| Formula | Space group | Method | Remark | Result |
|---|---|---|---|---|
| La4NiAu intermetallic | #11 | r²SCAN | - | magnetic moment 0.00 μB per atom |
| LaCoGaN | P4/nmm | r²SCAN | - | quadrupole coupling size (Co) 17.9 MHz; highest NQR line (Co) 3.84 MHz; field gradient Vzz (Ga) 0.42 ×10²¹ V/m²; field gradient's asymmetry (Ga) 0.00; quadrupole coupling size (Ga) 1.75 MHz; highest NQR line (Ga) 0.873 MHz |
| Ag5Mn2F12 (silver manganese fluoride) | #12 | r2SCAN+U shifted to the HSE06 gap | - | refractive index at long wavelengths 1.90; electronic permittivity 3.60; refractive index at 589 nm 2.98; birefringence at long wavelengths 0.309; birefringence at 589 nm 1.487; onset of direct absorption at 1 per μm 2.06 eV |
| YbNi intermetallic | #62 | r²SCAN | - | states at the Fermi level per eV per atom of its element (Yb 5d) 0.31; states at the Fermi level per eV per atom of its element (Yb 4f) 3.26; states at the Fermi level per eV per atom of its element (Ni 3d) 0.42 |
| K3CrO4 | Fmm2 | r2SCAN+U | - | bulk over shear modulus 1.93; longitudinal sound speed 4.63 km/s; transverse sound speed 2.56 km/s; mean sound speed 2.86 km/s; Debye temperature 329 K; minimum lattice thermal conductivity 0.81 W/(m K) |
| Li2AgBrCl2 | Cmc21 | r²SCAN | - | field gradient Vzz (Br) -6.77 ×10²¹ V/m²; field gradient's asymmetry (Br) 0.49; quadrupole coupling size (Br) 50.5 MHz; highest NQR line (Br) 26.2 MHz; field gradient Vzz (Cl) 3.37 ×10²¹ V/m²; field gradient's asymmetry (Cl) 0.00 |
| Zn3GaAl12 intermetallic | #123 | r²SCAN | - | permittivity at 633 nm (ε1) -49; permittivity at 633 nm (ε2) 42 |
| Rb2NaCaCl5 (rubidium sodium calcium chloride) | #63 | r2SCAN+rVV10 | - | energy above hull 33 meV/atom; cohesive energy 3.71 eV/atom; density 2.70 g/cm³ |
| Ca2In6Ga | Cmmm | r²SCAN | - | states at the Fermi level per eV per atom of its element (Ca 3d) 0.39; states at the Fermi level per eV per atom of its element (In 5s) 0.10; states at the Fermi level per eV per atom of its element (In 5p) 0.34; states at the Fermi level per eV per atom of its element (Ga 4s) 0.063; states at the Fermi level per eV per atom of its element (Ga 4p) 0.35 |
| EuPdGa3 intermetallic | #63 | r²SCAN | metallic, and in good metals electrons carry most of the heat | bulk over shear modulus 1.91; longitudinal sound speed 4.19 km/s; transverse sound speed 2.33 km/s; mean sound speed 2.59 km/s; Debye temperature 287 K; minimum lattice thermal conductivity 0.68 W/(m K) |
| Pd2AuGa intermetallic | #123 | r²SCAN | - | plasma frequency 6.53 eV; rms Fermi velocity 9.10 ×10⁵ m/s; resistivity times mean free path 11.2 ×10⁻¹⁶ Ω m²; lowest plasma frequency 6.17 eV; highest plasma frequency 7.22 eV; resistivity times mean free path along best axis 10.2 ×10⁻¹⁶ Ω m² |
| SrMg2ZnF8 | Cmmm | r²SCAN | - | bulk modulus 89 GPa |
| BaMgRhIn3 intermetallic | #51 | r²SCAN | - | permittivity at 633 nm (ε1) -4.0; permittivity at 633 nm (ε2) 19 |
| ZrTaFe2 | P4/mmm | r²SCAN | - | quadrupole coupling size (Ta) 396 MHz; highest NQR line (Ta) 84.2 MHz; field gradient Vzz (Fe) -0.60 ×10²¹ V/m²; field gradient's asymmetry (Fe) 0.54 |
| ordered Hf0.5Ti0.5In | #123 | r²SCAN | - | bulk modulus 99 GPa |
| Cs2Hf(BO3)2 | #166 | r2SCAN+rVV10 | - | field gradient Vzz (O) -6.87 ×10²¹ V/m²; field gradient's asymmetry (O) 0.81; quadrupole coupling size (O) 4.25 MHz; highest NQR line (O) 1.16 MHz |
| Ca2In3Si2 | C2/m | r²SCAN | - | formation energy -0.36 eV per atom |
| MgGaSn2 intermetallic | #123 | r²SCAN | - | reflectance (450 nm) 82 %; reflectance (550 nm) 84 %; reflectance (633 nm) 85 %; reflectance (650 nm) 84 % |
| thallium(I) hexachloroosmate(IV) | #139 | r2SCAN+rVV10 | - | mean spins with what they induce (Os) 2 μB |
| Ca4ScSn3 intermetallic | #140 | r²SCAN | - | mean Bader charge (Ca) 1.34 e; mean Bader charge (Sc) 1.38 e; mean Bader charge (Sn) -2.24 e |
| Ca2Cu4AuAs3 (calcium copper gold arsenide) | #115 | r²SCAN | - | mean Bader charge (Ca) 1.45 e; mean Bader charge (Cu) 0.06 e; mean Bader charge (Au) -0.65 e; mean Bader charge (As) -0.82 e |
| TiAl14 intermetallic | #136 | r²SCAN | - | electrons per atom (filled shells, Ti 3d) 3.2; band centre from the Fermi level (filled shells, Ti 3d) -1.59 eV; electrons per atom (filled shells, Al 3p) 2.1; band centre from the Fermi level (filled shells, Al 3p) -4.29 eV |
| Mg2FeO4 | Cmmm | HSE06 | - | theoretical least direct gap 3.19 eV |
| Ti2Mn2RhIrAl2 | #115 | r²SCAN | - | mean Bader charge (Ti) 1.39 e; mean Bader charge (Mn) -0.33 e; mean Bader charge (Rh) -2.31 e; mean Bader charge (Ir) -3.15 e; mean Bader charge (Al) 1.66 e |